Within r2SCAN, tetragonal CoFeLaB2 [I-4m2] is found to have an imaginary part of the dielectric constant due to interband transitions at 0.5 eV of 56, an imaginary part of the dielectric constant due to interband transitions at 0.75 eV of 30, an imaginary part of the dielectric constant due to interband transitions at 1 eV of 18, an imaginary part of the dielectric constant due to interband transitions at 1.25 eV of 16, an imaginary part of the dielectric constant due to interband transitions at 1.5 eV of 17 and an imaginary part of the dielectric constant due to interband transitions at 2 eV of 16.
Within r2SCAN, Co2NiPdN [P4/mmm] is found to have an imaginary part of the dielectric constant due to interband transitions at 3 eV of 11 and an imaginary part of the dielectric constant due to interband transitions at 5 eV of 8.9.
orthorhombic Ga4Pt2MgSc [Amm2] was studied in r2SCAN, where its imaginary part of the dielectric constant due to interband transitions at 0.5 eV equals 60, its imaginary part of the dielectric constant due to interband transitions at 0.75 eV equals 45, its imaginary part of the dielectric constant due to interband transitions at 1 eV equals 39, its imaginary part of the dielectric constant due to interband transitions at 1.25 eV equals 24, its imaginary part of the dielectric constant due to interband transitions at 1.5 eV equals 20 and its imaginary part of the dielectric constant due to interband transitions at 2 eV equals 20.
tetragonal W2YSi2C [P4/mmm] was studied in r2SCAN, where its imaginary part of the dielectric constant due to interband transitions at 3 eV equals 14 and its imaginary part of the dielectric constant due to interband transitions at 5 eV equals 8.7.
Within r2SCAN, orthorhombic Ni6ScGe6 [Immm] is found to have an imaginary part of the dielectric constant due to interband transitions at 0.5 eV of 69, an imaginary part of the dielectric constant due to interband transitions at 0.75 eV of 43, an imaginary part of the dielectric constant due to interband transitions at 1 eV of 31, an imaginary part of the dielectric constant due to interband transitions at 1.25 eV of 29, an imaginary part of the dielectric constant due to interband transitions at 1.5 eV of 20 and an imaginary part of the dielectric constant due to interband transitions at 2 eV of 19.
tetragonal Ni2DyP2 [I4/mmm] was studied in r2SCAN, where its imaginary part of the dielectric constant due to interband transitions at 0.5 eV equals 16, its imaginary part of the dielectric constant due to interband transitions at 0.75 eV equals 26, its imaginary part of the dielectric constant due to interband transitions at 1 eV equals 31, its imaginary part of the dielectric constant due to interband transitions at 1.25 eV equals 30, its imaginary part of the dielectric constant due to interband transitions at 1.5 eV equals 19 and its imaginary part of the dielectric constant due to interband transitions at 2 eV equals 13.
Within r2SCAN, Sc2Pd2Au [C2/c] is found to have an imaginary part of the dielectric constant due to interband transitions at 0.5 eV of 75, an imaginary part of the dielectric constant due to interband transitions at 0.75 eV of 48, an imaginary part of the dielectric constant due to interband transitions at 1 eV of 29, an imaginary part of the dielectric constant due to interband transitions at 1.25 eV of 22, an imaginary part of the dielectric constant due to interband transitions at 1.5 eV of 20 and an imaginary part of the dielectric constant due to interband transitions at 2 eV of 14.
HfNi4Zn [F-43m] was studied in r2SCAN, where its imaginary part of the dielectric constant due to interband transitions at 3 eV equals 13 and its imaginary part of the dielectric constant due to interband transitions at 5 eV equals 9.5.
Within r2SCAN, Nb2WMn [P4/mmm] is found to have an imaginary part of the dielectric constant due to interband transitions at 0.5 eV of 79, an imaginary part of the dielectric constant due to interband transitions at 0.75 eV of 59, an imaginary part of the dielectric constant due to interband transitions at 1 eV of 55, an imaginary part of the dielectric constant due to interband transitions at 1.25 eV of 46, an imaginary part of the dielectric constant due to interband transitions at 1.5 eV of 42 and an imaginary part of the dielectric constant due to interband transitions at 2 eV of 29.
Y5AuAl4 [P4/mmm] was studied in r2SCAN, where its imaginary part of the dielectric constant due to interband transitions at 0.5 eV equals 36, its imaginary part of the dielectric constant due to interband transitions at 0.75 eV equals 35, its imaginary part of the dielectric constant due to interband transitions at 1 eV equals 27, its imaginary part of the dielectric constant due to interband transitions at 1.25 eV equals 27, its imaginary part of the dielectric constant due to interband transitions at 1.5 eV equals 33 and its imaginary part of the dielectric constant due to interband transitions at 2 eV equals 27.
Within r2SCAN, tetragonal Cu6TlS4 [I4/mmm] is found to have an imaginary part of the dielectric constant due to interband transitions at 3 eV of 4.5 and an imaginary part of the dielectric constant due to interband transitions at 5 eV of 7.1.
tetragonal V2Ba2O5 [P4/mmm] was studied in r2SCAN+U, where its imaginary part of the dielectric constant due to interband transitions at 3 eV equals 2.7 and its imaginary part of the dielectric constant due to interband transitions at 5 eV equals 2.3.
monoclinic AuAgRhLa2 [P2_1/m] was studied in r2SCAN, where its imaginary part of the dielectric constant due to interband transitions at 0.5 eV equals 70, its imaginary part of the dielectric constant due to interband transitions at 0.75 eV equals 46, its imaginary part of the dielectric constant due to interband transitions at 1 eV equals 32, its imaginary part of the dielectric constant due to interband transitions at 1.25 eV equals 22, its imaginary part of the dielectric constant due to interband transitions at 1.5 eV equals 22 and its imaginary part of the dielectric constant due to interband transitions at 2 eV equals 15.
Within r2SCAN, Sc2MgCu [P4/mmm] is found to have an imaginary part of the dielectric constant due to interband transitions at 3 eV of 6.2 and an imaginary part of the dielectric constant due to interband transitions at 5 eV of 7.2.
PaP [Fm-3m] was studied in r2SCAN, where its imaginary part of the dielectric constant due to interband transitions at 3 eV equals 6.9 and its imaginary part of the dielectric constant due to interband transitions at 5 eV equals 5.9.
Within r2SCAN, Ga6Al [P4/mmm] is found to have an imaginary part of the dielectric constant due to interband transitions at 3 eV of 7.6 and an imaginary part of the dielectric constant due to interband transitions at 5 eV of 1.6.